Simulation summary

NaCl-type zirconium monoarsenide / r²SCAN / unscreened plasma frequency ωp from the r²SCAN functional 6.12 eV / r2SCAN resistivity of a square wire of width 8 nm at 300 K 48.1 μΩ cm / phonon contribution to the resistivity at 77 K (Ziman formula, r2SCAN meta-GGA) 8.13 μΩ cm / r2SCAN relative temperature coefficient of the electron-phonon resistivity, d(ln ρ)/dT, at 300 K 0.35 % per K / Drude momentum relaxation time at T = 300 K calculated with r²SCAN 3.2 fs / r2SCAN electrical resistivity anisotropy ratio (max/min) 1
ordered Na0.5Li0.5NbO3 [R3, rhombohedral] / PBE0 / net magnetic moment μ 0.0 Bohr magnetons per atom
Hf2SnGeTe2 [P-4m2] / r2SCAN+rVV10 / formation energy per atom -0.7 eV/atom
Cl2 H1 Zr1 [Cmcm, orthorhombic] / r2SCAN+rVV10 / net magnetic moment μ 0.0 Bohr magnetons per atom
Sc2(SCN)4S [C2/m] / LDA, of the electrons alone, at long wavelengths / real part of the refractive index 2.391 / double refraction 0.842
Al1 F6 Ni1 [R-3, rhombohedral] / r2SCAN+U / cell volume per atom 11 Å^3/atom
F6 K1 Sr3 [R-3m, rhombohedral] / r²SCAN / width of the transparency window above the lowest plasmon 8.53 eV / hyperbolic window width ΔE 1.33 eV / C* 18 / CIE L* 46 / red–green coordinate a* -16 / b* (yellowness/blueness) -7
Cu1 K1 Te3 Ti1 [C222_1, orthorhombic] / HSE / theoretical band gap 1.4 eV
YCuTe2 [P3m1] / DD-r2SCANH with spin-orbit coupling / Eg^dir − Eg (DD-r2SCANH) 0.98 eV
ordered Ga0.5Al0.5BrCl [Fmm2, orthorhombic] / r2SCAN+D4 / volumetric mass density 2.97 g cm⁻³ / formation energy with respect to competing phases 34 meV per atom
B1 Be1 Li2 [P-3m1, trigonal] / GGA-PBE / volumetric mass density 1.05 g cm⁻³ / formation energy with respect to competing phases 192 meV per atom / cohesive energy 3.20 eV/atom / electronic density of states at the Fermi level N(EF) 0.25 per eV per atom
LaMgCuP2 [P3m1] / r²SCAN (remark: without LO-TO splitting) / highest phonon wavenumber at q = 0 (without LO–TO splitting) 375 1/cm
N4 O1 Ti5 [I4/m, tetragonal] / GGA-PBEsol / cell volume per atom 9 Å^3/atom
niobium oxydiiodide (NbOI2) [C2, monoclinic] / r²SCAN / low-frequency dielectric constant 11
S2 Se1 Sn3 [Pnma, orthorhombic] / HSE / theoretical minimum direct energy gap 1.45 eV / theoretical fundamental gap including spin–orbit effects 1.25 eV
S5 Se1 Ta3 [P31m, trigonal] / r2SCAN+rVV10 / hyperbolic window width ΔE 0.29 eV / C* 24 / CIE L* 71 / red–green coordinate a* -1 / b* (yellowness/blueness) 24 / minimum plasma energy over polarizations 1.75 eV